Calculated properties

[DFT (r2SCAN)] CdHg4F10 (I4/m, no. 87): E_hull = 1 meV per atom, cohesion energy = 2.57 eV per atom, mass per unit volume = 8.75 g/cm³, heat of formation with spin-orbit effects included = -1.770 eV per atom
[r2SCAN+U] Ti5Li7O12 (P1, no. 1): E_hull = 8 meV per atom, mass per unit volume = 3.64 g/cm³